r2SCAN run on RuSi0.5Hf0.5 (Pm-3m, cubic), random solid solution finished: atomic volume = 14.6 A^3/atom